Computed values

[RPBE] NiSi2 in Fm-3m, Ir on Ni's site (remark: not checked against measurements): V_rel = 5.4 Å3, slope of the defect formation energy versus biaxial strain in the (001) plane (tensile positive) = -27 meV/%, strain derivative of the defect formation energy under uniaxial tension along [100] = -8 meV/%